First-principles data

* InGaZnO4 (amorphous, low density, 4.75 g/cm³), O atom (bonded to 2 In, 1 Ga and 1 Zn; 3.17 Å from the defect) at an O vacancy (charge +2; the missing O was bonded to 1 In and 1 Ga; nearest metals In at 2.4 Å, Ga at 2.5 Å, In at 3.0 Å, Ga at 3.3 Å and Zn at 3.3 Å): HSE06 on r2SCAN geometries (remark: such values missed their lab check; a learned potential made the glass; includes a lasting rearrangement of the glass) quadrupole coupling C_Q of ¹⁷O 3.68 MHz